At the r²SCAN level, the Σ35 (513)[11-2] symmetric tilt grain boundary in diamond-cubic Si shows a shortest Si-Si distance of 2.32 Å.
At the r²SCAN level, the twin boundary on (201) in C54 TiSi2 (with a the shortest axis and c the longest) shows a minimum Si-Si distance of 2.34 Å, a shortest silicon-titanium distance of 2.40 Å and a minimum Ti-Ti distance of 2.88 Å.